* CsNdS₂ (space group R3̄m, No. 166), (112̄0) surface, t_film = 4.2 Å: PBEsol mean nearest-neighbour (NN) spacing 2.839 Å, z_max − z_min of the slab's atomic positions 2.730 Å, shortest interatomic distance 2.638 Å
* Ta₆VC₇ (space group R3̄m, No. 166): PBEsol ΔH_f -0.65 eV atom⁻¹
* MgPb₃S₄ (space group R3̄m, No. 166), (101̄0) surface, t_film = 5.8 Å: LDA electron affinity (EA) 4.60 eV
* KScSe₂ (space group R3̄m, No. 166), (112̄0) surface, t_film = 7.9 Å: r2SCAN electron affinity (EA) 2.67 eV
* GaAlNSb (space group Cc, No. 9): PBEsol ΔH_f -0.29 eV atom⁻¹
* Pd₅Se₂ (space group P1̄, No. 2), P-for-Se substitution (PSe), 1 in every 8 substituted: PBEsol density of states N(E) averaged over approximately E_F ± 0.4 eV 0.605 states/eV per atom
* ScSe₂ (space group C2/m, No. 12): HISS calculated minimum direct band gap 2.165 eV
* Sc2HfIr3 (space group P4/mmm): vdW-DF-cx density of states N(E) averaged over approximately E_F ± 0.2 eV 0.382 states/eV per atom
* roterbärite (CuPdBiSe₃), (0 0 1) surface, t_film = 6.7 Å: r2SCAN+D3(BJ)-ATM surface energy σ 0.39 J m-2
* Ir₄Ni (space group R3̄m, No. 166): MS-B86bl density of states N(E) averaged over approximately E_F ± 0.4 eV 1.068 states/eV per atom
* Si2CSn (space group Fmm2), (100) surface, 12.8 Å film: r2SCAN+SOC (remark: doubtful: it includes the strain energy of another functional's geometry) surface energy σ 1.03 J m-2
* Fe₁₁CoB₄ (space group Pm, No. 6): PBEsol ΔH_f -0.25 eV atom⁻¹
* Li4Be2SnGe (space group P-4m2): rSCAN calculated electronic band gap 0.15 eV
* CrB-type tantalum monoboride, vanadium-for-Ta substitution, 1 in every 14 substituted: r2SCAN density of states N(E) averaged over approximately E_F ± 0.4 eV 0.212 states/eV per atom
* Cu₅Ge (space group Cmmm, No. 65), (1 0 0) surface, t_film = 5.5 Å: HISS vacuum work function 4.65 eV
* CaMgCu (space group P2₁/c, No. 14), (1 1 0) surface, t_film = 8.3 Å: LDA (remark: doubtful: it includes the strain energy of another functional's geometry) surface energy σ 0.94 J m-2
* ullmannite-type IrSbS, (0 0 1) surface, t_film = 9.0 Å: HISS ionization energy 5.50 eV
* Zr₃Ti₃C₂N₄ (space group Pmm2, No. 25), Hf-for-Zr substitution (HfZr) (next to 6 N), 8.33% Hf doping: r2SCAN density of states N(E) averaged over approximately E_F ± 0.4 eV 0.326 states/eV per atom
* UHg₂ (space group P6/mmm, No. 191), (101̄0) surface, t_film = 8.8 Å: HSE06 density of states N(E) averaged over approximately E_F ± 0.2 eV 0.532 states/eV per atom, spin polarization P close to the Fermi level -1.52 %, largest single-site spin moment (m_max) 2.784 μB
* Sn₄Ge₃Si₅ (space group Pm, No. 6), neutral Ge vacancy (VGe) (site 2 of 3), supercell of 24 atoms: r2SCAN average outward relaxation of the first-neighbor shell around the defect -0.523 Å, max. displacement of host atoms 2.210 Å
* D019 WIr₃, Rh-for-W substitution (RhW), 1 in every 6 substituted: r2SCAN lattice parameter a 5.506 Å, c lattice constant 4.390 Å, average nearest-neighbor distance at the 12-coordinate dopant site 2.746 Å, relative change in volume per atom -0.248 %
* C15 Laves phase TaV₂, Sc-for-Ta substitution (Sc(Ta)), 25% Sc doping: WC density of states N(E) averaged over approximately E_F ± 0.4 eV 1.535 states/eV per atom
* Pd4Ag5 (space group C2/m): PBEsol density of states N(E) averaged over approximately E_F ± 0.4 eV 0.506 states/eV per atom
* AcScO3 (space group R-3c), neutral O vacancy, 40-atom cell: HSE06 calculated widest band gap in the vicinity of the Fermi level 3.158 eV, calculated occupied-unoccupied gap 2.102 eV